{"compound": "TiN(100) (bare) vs. a-Si3N4 (NH2: 4.3 nm⁻², NH: 4.3 nm⁻²)", "system": "initial uptake of bis(cyclopentadienyl)ruthenium after the inhibitor 3-hexyne (100 Pa; a full layer wherever it stays), precursor at 10 Pa", "method": "transition-state theory on rev-vdW-DF2//r²SCAN+rVV10 (no better than guessing on published processes)", "remark": "this method missed its lab check on sticking probabilities; first steps on ideal surfaces, not a film's selectivity; one patch of a glass that a learned potential made; the limits are for a further step that takes 1 s or no time; the slab has a lower form; this approach missed its lab check on selectivity; uptake on TiN(100) is rough", "lower limit of lg(r_TiN(100)/r_Si3N4) at 150 °C": 11.9, "lower limit of lg(r_TiN(100)/r_Si3N4) at 250 °C": 9.8, "upper bound on log10(r_TiN(100)/r_Si3N4) at 150 °C": 16.9, "upper bound on log10(r_TiN(100)/r_Si3N4) at 250 °C": 13.9}